- a-HfO$_{2}$/a-In$_{3}$GaZn$_{2}$O$_{8}$ interface with a nearby oxygen vacancy, within non-crystalline In$_{3}$GaZn$_{2}$O$_{8}$, 6.4 Å from interface no. 1: TASK (remark: one site in one model; shallow levels aren't counted; a lower structure may be missing) stable charge with the Fermi level at the VBM of amorphous In3GaZn2O8 2 e, stable charge with the Fermi level at the CBM of amorphous In3GaZn2O8 0.00 e